Calculated properties

* hydroxylated monoclinic ZrO2(-111), with 4.5 bridging OH per nm², surface Zr atom (bonded to 6 O, and to O of the adsorbate; 1.6 Å below the adsorbate-free surface's top heavy atom; one of 2 alike) beside intact adsorbed HCOOH, coverage 0.75 per nm²: PBEsol ΔSCF on r2SCAN+rVV10 geometries (remark: its lab check passed, but had no case like this; at best metastable, as a reacted form is lower; a bond of the surface opens; less sure for a transition metal in a compound) Zr 3d5/2 BE shift from the substrate signal 0.20 eV